rev-vdW-DF2 on r2SCAN+rVV10 geometries gives the reaction Si-O + H2S → Si-SH + H-O of one molecule with one Si-O bond in amorphous SiO2 (at one 1.62 Å bond picked as typical, with the attacked Si bonded to 4 O, and the leaving O to 2 Si at an angle of 142° to the bond) (remark: not checked against measurements; a learned potential made the glass) an energy of the molecule beside the bond before it reacts (relative to the free gas and the empty glass) of -0.25 eV.
HSE06 predicts that a silicon vacancy (V$_{Si}$) in hafnon (HfSiO$_{4}$) (charge -1, spin 1/2, about C1 symmetry, nucleus: O with 1 O at 1.31 Å and 2 Hf at 2.17 to 2.30 Å, 1.31 Å from the atom with the most spin) has a principal ¹⁷O hyperfine value (smallest in size) of 19.4 MHz, a principal ¹⁷O hyperfine value (middle in size) of 23.5 MHz, a principal ¹⁷O hyperfine value (largest in size) of -123 MHz and a core-polarization part of the isotropic ¹⁷O hyperfine coupling of 38.0 MHz.
harmonic transition-state theory on r2SCAN+rVV10//rev-vdW-DF2 predicts that Ta(NH)Br$_{3}$* decomposition to TaBr$_{3}$* and NH* over the N-terminated (10$\bar{1}$1) facet of epsilon-TaN (remark: the same calculation in rev-vdW-DF2 missed its lab check on barriers; the saddle has no imaginary mode on a rigid slab; the barrier may be too low, as DFT didn't follow the whole path) has a log10 of the forward rate constant in s⁻¹ (200 °C) of 6.4, a log10 of the forward rate constant in s⁻¹ (300 °C) of 7.5, a log10 of the forward rate constant in s⁻¹ (400 °C) of 8.2 and a log10 of the backward rate constant in s⁻¹ (300 °C, per site at unit coverages) of 5.2.
HSE06+rVV10 on r2SCAN+rVV10 geometries gives one In atom on free-standing monolayer 1H-WSe2 with one W vacancy (remark: not checked against measurements; a trap on the path costs more to leave; from below, a trap on the path costs more to leave; leaving the opening costs more) a barrier to pass through the sheet from where it lands (from above) of 0.08 eV and a barrier to pass through the sheet from where it lands (from below) of 0.08 eV.
PBEsol predicts that substitutional Sc on the Mo site at the 1/2⟨111⟩ 71° mixed dislocation in cubic Mo (space group Im$\bar{3}$m) (b = 1/2⟨111⟩, line direction ⟨111⟩, slip plane (110), defect spacing of 8.1 Å along the line) (remark: the same calculation in r2SCAN missed its lab check in other metals) has a binding energy to the dislocation (positive if they attract) of 0.61 eV.
HSE06 predicts that tantalum substituting for gallium (Ta$_{Ga}$) in β-Ga$_{2}$O$_{3}$ (space group C2/m) (charge-state-specific ground-state geometry) (remark: the supercell may bias an open shell's anisotropy; not checked against measurements) has a lowest principal value of the elastic dipole (positive if it expands the crystal) (charge +1, Fermi level at the valence band top) of 5.5 eV, a middle principal value of the elastic dipole (positive if it expands the crystal) (charge +1, Fermi level at the valence band top) of 6.1 eV and a highest principal value of the elastic dipole (positive if it expands the crystal) (charge +1, Fermi level at the valence band top) of 11.0 eV.
ωB97M-V//ωB97X-D3(BJ) gives the gas-phase dissociation SnMe3(dmae)⁻ → SnMe3⁻ + dmae (dmae: 2-dimethylaminoethoxo) (remark: not checked against measurements; the ion is at best metastable; a dipole-bound anion wouldn't show in this basis) a dissociation energy at 0 K of 1.61 eV.
DD-RSH-CAM predicts that fluorine substituting for oxygen (F$_{O}$) in triclinic ordered Hf$_{0.5}$Zr$_{0.5}$O$_{2}$ (space group P$\bar{1}$) (at the 2i position of the ordered alloy, a site surrounded by 1 Hf, 2 Zr and 1 O atoms at 2.20 Å on average) has a distance from the F atom to its nearest neighbour, Zr (charge +1) of 2.17 Å, a displacement of the F atom from the lattice site (charge +1) of 0.07 Å, a distance from the F atom to its nearest neighbour, Hf (charge 0) of 2.16 Å and a displacement of the F atom from the lattice site (charge 0) of 0.05 Å.
rev-vdW-DF2 predicts that CH2CC adsorbed on Al/Sc-terminated Al3Sc(111) has a shortest bond from adsorbate C to surface Al of 1.97 Å, a shortest bond from adsorbate C to surface Sc of 2.34 Å, a longest C-C bond length within the adsorbate of 1.41 Å and a C-H bond length within the adsorbate of 1.10 Å.
r2SCAN+rVV10 gives the polar o-phase of Hf$_{0.5}$Zr$_{0.5}$O$_{2}$ (Pca2_1) with Ge substituting 6.25% of the cations and 1.56% of the O sites left vacant without charge compensation (cell and ions relaxed to zero stress, single Hf$_{15}$Zr$_{15}$Ge$_{2}$O$_{63}$ SQS cell) (remark: not checked against measurements) a lattice constant a of 5.267 Å, a lattice constant b of 5.024 Å and a lattice constant c of 5.067 Å.
DD-r2SCAN predicts that a vacancy–magnesium defect pair (V$_{N}$–Mg$_{Si}$) in β-Si$_{3}$N$_{4}$ (charge-state-specific ground-state geometry) (remark: the supercell may bias an open shell's anisotropy; not checked against measurements) has a lowest principal value of the elastic dipole (positive if it expands the crystal) (charge -2, Fermi level at the valence band top) of 5.1 eV, a middle principal value of the elastic dipole (positive if it expands the crystal) (charge -2, Fermi level at the valence band top) of 14.0 eV and a highest principal value of the elastic dipole (positive if it expands the crystal) (charge -2, Fermi level at the valence band top) of 17.5 eV.
r2SCAN+rVV10 gives the band of the Si-H stretch of SiH bonded to three Si (3 modes per cell) at the reacting site after the step AsH3(g) → AsH2* + H* (at two bonded surface atoms (bare Si and bare Si)) on otherwise H-passivated (110) surface of Si (in-plane cell area of 1.3 nm²) (remark: the product may have lower forms) a harmonic wavenumber (intensity-weighted mean) of 2158 cm-1, an anharmonic wavenumber (Morse estimate) of 2079 cm-1 and a harmonic wavenumber with D in place of H of 1550 cm-1.
r2SCAN on r2SCAN+rVV10 geometries gives a C atom (in C4H4; bonded to H and C, and to 3 W of the surface) of reacted thiophene (split into C4H4 (on W) and S (on W)) on adsorbate-free W(110) (surface coverage 0.88 nm⁻²) (remark: other products may be lower) a Bader charge of C (ground state) of -0.62 e, a Bader charge of C (with the core hole, counting its charge) of -1.32 e and an adsorbate's gain of Bader electrons with the core hole (which overstates the charge transfer) of 0.89.
ωB97M-V//ωB97X-D3(BJ) predicts that the SnH(NH$_{3}$) + H⁺ + 2e⁻ channel in the electron ionization of gas-phase SnH$_{2}$(NH$_{3}$) (remark: not checked against measurements) has a thermochemical threshold energy at 0 K of 16.22 eV.
TASK on r2SCAN geometries gives SiC (polytype 3C, space group F-43m, dopant Ga, C-site dopant occupancy 3.7%, concentration 1.8×10²¹ cm⁻³) (periodic neutral impurities, r2SCAN lattice of the undoped host, spin-orbit coupling neglected) (remark: not checked against measurements; the valence band edge is ill-defined) a calculated mean energy of the lowest majority-spin impurity band in the gap (above the valence band edge) of 0.42 eV, a calculated bottom of the lowest majority-spin impurity band in the gap (above the valence band edge) of -0.08 eV, a calculated top of the lowest majority-spin impurity band in the gap (above the valence band edge) of 1.52 eV, a filling of the lowest majority-spin impurity band in the gap of 100 %, a share on Ga of the lowest majority-spin impurity band in the gap of 33 % and a share on Ga's neighbors of the lowest majority-spin impurity band in the gap of 27 %.
r2SCAN-D4//PBE0-D3(BJ) predicts that the gas-phase reaction SnH3(NEt2) → SnH2 + HNEt2 (remark: not checked against measurements) has an activation enthalpy at 298 K (one step) of 160.6 kJ/mol.